crystal; space group; method; mean density of states in a window of roughly ±0.2 eV centred on EF [states/eV per atom]
Ba2PdCu; R3m; r²SCAN; 0.841